The reaction RuO4 → RuO3* + O* at a full inhibitor layer of 3-hexyne (bound by hexyne → C6H9* + ½ H2; 3.2 per nm²), less one molecule per cell, on bare (0001) face of ruthenium (surface cell area 1.57 nm², p = 10 Pa) was studied in transition-state theory on r²SCAN+rVV10 (remark: not checked against measurements; from a constrained structure, not a true saddle; other bonds change too; with estimated vibrations), where its log10 of the net rate per site in s⁻¹, ignoring competing reactions (150 °C) equals 4.3, its log10 of the net rate per site in s⁻¹, ignoring competing reactions (250 °C) equals 4.3 and its log10 of the net rate per site in s⁻¹, ignoring competing reactions (350 °C) equals 4.2.
polar orthorhombic (space group No. 29) ZrO2 co-substituted with Gd (6.25% of cation sites) and Ti (3.12% of cation sites) plus compensating O-site vacancies (1.56% of O sites) (σ = 0, Zr29Gd2TiO63 SQS (one configuration), homogeneous P reversal through Pbcm, O anions traversing the metal planes) was studied in HSE06 on r²SCAN+rVV10 geometries (remark: not checked against measurements), where its switching barrier equals 147.8 meV per formula unit.
Within transition-state theory on HSE06-D3(BJ)//r²SCAN+rVV10, the reaction H2(g) → H* + H* (dissociative adsorption) at two atoms of one trimer (bare As and bare As) on clean GaAs(111)B-2×2 (1.66 nm² cell) (remark: r2SCAN+rVV10 missed its lab check on barriers) is found to have a log10 of the rate of crossing the barrier in s⁻¹ (from the gas at 1 Torr, per free site, 400 °C) of -11.1, a log10 of the rate of crossing the barrier in s⁻¹ (from the gas at 1 Torr, per free site, 550 °C) of -8.3 and a log10 of the rate of crossing the barrier in s⁻¹ (from the gas at 1 Torr, per free site, 700 °C) of -6.3.
Within LAK on r²SCAN geometries, an O atom (bonded to 2 In and 1 Ga; 3.03 Å from the defect) at an O vacancy (charge 0; the missing O was bonded to 1 In and 2 Ga; nearest metals Ga at 1.5 Å, Ga at 1.7 Å, In at 2.4 Å, In at 3.2 Å and Ga at 3.6 Å) in amorphous InGaZnO4 generated with a cooling rate of 3 K/ps (remark: such values missed their lab check; a learned potential made the glass) is found to have a quadrupole coupling C_Q of ¹⁷O of 4.27 MHz.
Al3Pd2Ca (P6/mmm) (DFT-r2SCAN optimised crystal structure) was studied in r²SCAN + Boltzmann transport with a constant mean free path (remark: not checked against measurements), where its transverse orbital magnetoresistance Δρ/ρ (averaged over three axes, with field times mean free path at 100 T nm) equals 7.9 %, its transverse orbital magnetoresistance Δρ/ρ (averaged over three axes, with field times mean free path at 1000 T nm) equals 130 %, its longitudinal orbital magnetoresistance Δρ/ρ (averaged over three axes, with field times mean free path at 100 T nm) equals 3.3 % and its longitudinal orbital magnetoresistance Δρ/ρ (averaged over three axes, with field times mean free path at 1000 T nm) equals 37 %.
Within harmonic transition-state theory on RPBE//rev-vdW-DF2, the reaction Co(cyclo[CCHCHCHCH])* → Co* + cyclo[CCHCHCHCH]* on Co/Si-terminated CoSi(100) (remark: no saddle was found on the path) is found to have a log10 of the forward rate constant in s⁻¹ (200 °C) of -3.8, a log10 of the forward rate constant in s⁻¹ (300 °C) of -0.5, a log10 of the forward rate constant in s⁻¹ (400 °C) of 1.9 and a log10 of the backward rate constant in s⁻¹ (300 °C, per site at unit coverages) of 10.7.
Within harmonic transition-state theory on rev-vdW-DF2, the reaction RuH2(PF3)2* → RuH2(PF3)* + PF3* on Al-terminated RuAl(100) precovered with 7.4 Al per nm² (1.07 nm² cell) (remark: this method missed its lab check on clean surfaces' barriers) is found to have a log10 of the forward rate constant in s⁻¹ (200 °C) of 2.0, a log10 of the forward rate constant in s⁻¹ (300 °C) of 4.0, a log10 of the forward rate constant in s⁻¹ (400 °C) of 5.4 and a log10 of the backward rate constant in s⁻¹ (300 °C, per site at unit coverages) of 4.6.
Within r²SCAN+rVV10//rev-vdW-DF2, cyclo[CH2CH2CH2CH2CH2] on Si-terminated PtSi(011) (axes b < a < c) (remark: the same calculation in rev-vdW-DF2 missed its lab check) is found to have an adsorption energy (negative if bound) of -0.47 eV and a formation energy (against CH4(g) and H2(g)) of 3.45 eV.
the gas-phase dissociation Ge(OH)(dmap)⁻ (rearranged) → Ge(dmap) + OH⁻ (dmap: 1-dimethylamino-2-propoxo) was studied in ωB97M-V//ωB97X-D3(BJ) (remark: not checked against measurements; the ion is at best metastable; a dipole-bound anion wouldn't show in this basis), where its dissociation energy at 0 K equals 2.39 eV.
subsurface interstitial O under the Ru/Si-terminated CsCl-type RuSi(110) surface (1.4 O atoms/nm², lowest-energy site 2.15–4.3 Å below the surface) was studied in rev-vdW-DF2, where its height of O above the clean surface's top atoms equals -3.04 Å, its distance from O to the nearest Si equals 1.78 Å, its distance from O to the nearest Ru equals 2.02 Å and its Bader charge of O equals -1.48 e.
the ClCO⁺ + H dissociation pathway of isolated HCOCl⁺ was studied in ωB97M-V//ωB97X-D3(BJ) (remark: not checked against measurements), where its dissociation energy at 0 K equals 0.84 eV.
Within HSE06-D3(BJ)//r²SCAN+rVV10 with a ωB97M-V cluster correction, the reaction CH3* + H* → CH4(g) (recombinative desorption) at two top atoms that surface each other across a trough (Si-CH3 and Si-H) on otherwise hydrogen-terminated Si(110) surface (surface cell area 1.25 nm²) (remark: r2SCAN+rVV10 missed its lab check on barriers) is found to have an activation barrier (from the start of the path) of 3.26 eV.
wurtzite AlN with Hf on 6.25% of the cation sites and compensating vacancies on 2.08% of the cation sites (stress-free, one quasi-random Al44Hf3N48 cell, single domain) was studied in DFT (PBEsol) (remark: not checked against measurements), where its piezoelectric constant e33 equals 1.80 C/m², its piezoelectric constant e31 equals -0.60 C/m², its piezoelectric constant e15 equals -0.35 C/m² and its piezoelectric constant e31,f of a clamped film equals -1.26 C/m².
Within LAK on r²SCAN geometries, an In atom (neighbours O at 2.12, 2.14, 2.15, 2.19 and 2.56 Å; H at 1.82 Å; nearest metal In at 3.13 Å; 1.82 Å from the defect) at interstitial H (charge -1; as H on metal; nearest metals In at 1.8 Å, In at 1.9 Å, Ga at 3.1 Å, In at 3.2 Å and In at 3.4 Å) in amorphous In-Ga oxide (In:Ga = 3:1) (remark: such values missed their lab check, which had only other elements; a learned potential made the glass; usually not the lowest form at this charge; includes a lasting rearrangement of the glass) is found to have a quadrupole coupling C_Q of ¹¹⁵In of 225 MHz and a field-gradient asymmetry η of 0.26.
Within DFT (r2SCAN), Sc at the Σ3 (111)[1-10] symmetric tilt grain boundary in bcc Mo (one solute atom per 0.69 nm²) (remark: this method missed its lab check) is found to have a segregation energy from a substitutional site in bulk Mo (negative if bound) (most stable site) of -0.45 eV.
Within r²SCAN+rVV10, an m-ZrO2 (-111) slab in vacuum (P21/c, 5 cation layers) (2 O replaced by 2 F apiece on each surface per 44 Å² cell) (remark: not checked against measurements) is found to have a surface stress along the cell's 6.76 Å edge (positive if tensile) of -0.03 N/m, a surface stress perpendicular to the cell's 6.76 Å edge (positive if tensile) of -0.28 N/m and a magnitude of the shear surface stress along the cell's 6.76 Å edge of 0.78 N/m.
Within ωB97M-V//ωB97X-D3(BJ), gaseous Ir(O2CH)2⁻ (anion of: bis(formato)iridium) (remark: a ground state's spin is unsure) is found to have a ground-state spin multiplicity of 1.
Within ωB97X-D3(BJ), the transition state of the gas-phase reaction Ru(C2H5)Cp(CO) + Si(NH2)4 → RuH(NHSi(NH2)3)(C2H5)Cp(CO) (singlet path; second reactant: a molecular model of an amino group; surface modeled: silicon nitride) is found to have a magnitude of the imaginary frequency of 776 cm-1 and a total Hirshfeld charge on the first reactant's atoms of 0.21 e.
antipolar orthorhombic (Pbca) ZrO2 with La on 6.25% of the cation sites, Ge on 3.12% of the cation sites and compensating vacancies on 1.56% of the O sites (stress-free, one quasi-random Zr29La2GeO63 cell) was studied in HSE06 on r²SCAN+rVV10 geometries (remark: not checked against measurements), where its highest filled level relative to the polar Pca21 phase's (aligned at the anions) equals -0.07 eV and its lowest empty level relative to the polar Pca21 phase's (aligned at the anions) equals -0.23 eV.
the reaction Al(acac)I2* → AlI2* + acac* on Al/Co-terminated CoAl(110) (acac: acetylacetonate) was studied in optB88-vdW//rev-vdW-DF2 (remark: the same calculation in rev-vdW-DF2 missed its lab check; the program warned about an electronic state; the barrier may be far too high, as the path may not begin at the reactant's lowest pose), where its energy of the transition state relative to the gas-phase reactant equals -1.69 eV.
A C atom (bonded to 3 H and C; one of 4 alike) of gaseous tetraethyltin (SnEt4) (isolated, in vacuum) was studied in PBEsol ΔSCF on r²SCAN+rVV10 geometries, where its core-level C 1s binding energy (from the vacuum level, calibrated to one measured line) equals 290.36 eV and its core-level C 1s binding-energy shift (relative to C bonded to 4 H in gaseous CH4) equals -0.48 eV.
Within LAK on r²SCAN geometries, an O atom (bonded to 1 In, 1 Ga and 1 Zn; 3.61 Å from the defect) at an O vacancy holding two H (charge 0; as two H on metals; the missing O was bonded to 3 In; nearest metals In at 2.1 Å, In at 2.1 Å, In at 2.1 Å, Ga at 3.2 Å and Zn at 3.7 Å) in amorphous In-Ga-Zn oxide (In:Ga:Zn = 1:2:1) (remark: such values missed their lab check; a learned potential made the glass; the sign means little, as η is near 1) is found to have a quadrupole coupling C_Q of ¹⁷O of 3.87 MHz.
the reactant complex of the gas-phase protolysis AlCl3 + HCOOH → Al(HCOO)Cl2 + HCl (singlet) was studied in PW6B95-D3(BJ)//ωB97X-D3(BJ) (remark: not checked against measurements), where its enthalpy at 298 K relative to the separated reactants equals -132.1 kJ/mol.
An O atom (bonded to 3 Ga; 2.92 Å from the defect) at an O vacancy holding one H (charge -1; as H on metal; the missing O was bonded to 3 Ga; nearest metals Ga at 1.3 Å, Ga at 1.6 Å, Ga at 2.6 Å, Ga at 3.5 Å and Ga at 3.5 Å) in Ga2O3 in the amorphous state was studied in HSE06 on r²SCAN geometries (remark: such values missed their lab check; a learned potential made the glass; metals trap two of the electrons, and in HSE06 such forms are almost never as stable as charge +1), where its quadrupole coupling C_Q of ¹⁷O equals 6.69 MHz.